Computed values

* La$_{3}$FeAl$_{2}$O$_{9}$ (P4/mmm, tetragonal): PBE a 3.820 Å, lattice constant c 11.54 Å, theoretical density 6.614 g/cm^3, mean nearest-neighbour distance 2.066 Å
* ZnSnP$_{2}$ (P$\bar{4}$m2, tetragonal): PBE a 4.043 Å, lattice constant c 5.679 Å, theoretical density 4.401 g/cm^3, mean nearest-neighbour distance 2.434 Å; vs measured: ZnSnP2 (chalcopyrite, I-42d): density = 4.53 g/cm³ (from lattice constants)